Calculated properties

trigonal Al3GaN2P2 (P3m1, No. 156) / HISS / calculated minimum vertical band gap: 0.544 eV
2H-WSe2 (P63/mmc), +2.25% biaxial strain in the (0001) plane / r2SCAN+D3(BJ) / unit-cell parameter a: 3.373 Å / unit cell dimension c: 12.95 Å / crystallographic density D_x: 8.891 g/cm^3 / average nearest-neighbor distance: 2.546 Å / minimum distance from Se to its nearest neighbors: 2.546 Å / largest Se–ligand distance in the first coordination shell: 2.546 Å [lab value: unstrained WSe2 (2H, P63/mmc): a = 3.286 Å, density = 9.4 g/cm³]
monoclinic Cd2Zn2OTe3 (C2, No. 5) / r2SCAN / CBM effective mass: 0.07 m0
trigonal IrRuMoO6 (P3m1, No. 156) / PBEsol / formation energy from the elements: -1.03 eV/atom
rhombohedral B6Ge (R-3m, No. 166) / PBEsol / N(E) within ~0.4 eV of E_F: 0.151 states/eV per atom / G_VRH: 76.40 GPa / polycrystalline Young's modulus (Hill): 198.3 GPa / elastic stiffness constant C11: 375.8 GPa / elastic stiffness constant C12: 131.1 GPa / elastic stiffness constant C13: 68.52 GPa
CaNiSn2Ge (I4mm) / PBEsol (remark: without LO-TO splitting) / highest-frequency Γ mode without LO–TO splitting: 277 1/cm
trigonal Zn3CdSe3Te (P3m1, No. 156), uniaxial [11-20] strain of -0.75% / WC / atomic volume: 24.9 Å³/atom
In4P3Sb (Amm2), +1.5% biaxial strain in the (100) plane, other dimensions held / r2SCAN / strain-induced change in total energy: 5.228 meV/atom / mean in-plane stress σ_∥ (positive = tensile): 1.971 GPa
tetragonal TiZrZn2 (P4mm, No. 99) / HSE06 / formation energy from the elements: -0.15 eV/atom
cubic IrRbK2H6 (Fm-3m, No. 225) / PBEsol / atomic volume: 15.0 Å³/atom
B-Ta2O5 (C2/c) / HSE06+BSE (remark: doubtful: the reference from which the result counts may be unsound) / binding energy E_b of the lowest-energy direct exciton: 0.495 eV
tetragonal AgLa2Sr (P4mm, No. 99) / PET-OMat-S (machine-learned potential) / elastic stiffness constant C44: 16.76 GPa / polycrystalline Poisson's ratio ν (Hill average): 0.248 / speed of sound (longitudinal, polycrystalline): 2.668 km/s / polycrystalline transverse sound velocity: 1.544 km/s / Debye temperature Θ_D from the average sound velocity: 155.5 K
tetragonal AgPt4Cd3 (I4/mmm, No. 139) / optB88-vdW / calculated band gap: 0.00 eV
cubic InBa3O (Pm-3m, No. 221), ε_biax = +1% in the (001) plane / r2SCAN / atomic volume: 33.7 Å³/atom
HgPb3Se3Te (R3m) / PBEsol / calculated minimum vertical band gap: 0.922 eV
orthorhombic NiPt5Si3 (Amm2, No. 38) / HSE06 (remark: doubtful: it includes the strain energy of another functional's geometry) / formation energy from the elements: -0.80 eV/atom